DFT results

When a K_Na center (4-fold site) in cubic Na10 Sn12 Sr1 in I4̄3m (1 in 20) is calculated with HSE06, the calculated largest eigenvalue gap in the neighborhood of the Fermi level is 1.050 eV and the calculated E_LUMO − E_HOMO is 1.050 eV. We ran HSE06 on KAuS3 in C2/c and found that its calculated largest eigenvalue gap in the neighborhood of the Fermi level is 2.711 eV and its calculated E_LUMO − E_HOMO is 2.711 eV. We ran RS-DDH on tetragonal Cl10 K4 O1 Ru2 in I4/mmm and found that its calculated largest eigenvalue gap in the neighborhood of the Fermi level is 2.654 eV and its calculated E_LUMO − E_HOMO is 2.654 eV. We ran HSE06 on monoclinic ordered Sc₀.₃₇₅In₀.₂₅Al₀.₃₇₅N in P2/m and found that its calculated largest eigenvalue gap in the neighborhood of the Fermi level is 2.714 eV and its calculated E_LUMO − E_HOMO is 2.714 eV. We ran HSE06 on a neutral Al_Sc center (site 2 of 2) in monoclinic Al1 N6 Sc4 Y1 in C2/m (36-atom cell) (remark: doubtful: the cells may differ in a second way, such as a distortion that only some of them made, so their differences needn't come from the stated change) and found that its calculated largest eigenvalue gap in the neighborhood of the Fermi level is 1.451 eV and its calculated E_LUMO − E_HOMO is 1.451 eV. We ran HSE06+D3(BJ) on trigonal Cl1 S5 Se6 Sn4 Zr2 in P3m1 (middle pair) and found that its calculated largest eigenvalue gap in the neighborhood of the Fermi level is 0.776 eV and its calculated E_LUMO − E_HOMO is 0.000 eV. When a neutral O vacancy (site 1 of 5) in Lu2GeSiO7 in Cm (33-atom cell) is calculated with AK13, the calculated largest eigenvalue gap in the neighborhood of the Fermi level is 5.390 eV and the calculated E_LUMO − E_HOMO is 5.390 eV. We ran mBEEF on K2AuSb in Cmcm and found that its calculated largest eigenvalue gap in the neighborhood of the Fermi level is 1.306 eV and its calculated E_LUMO − E_HOMO is 1.306 eV.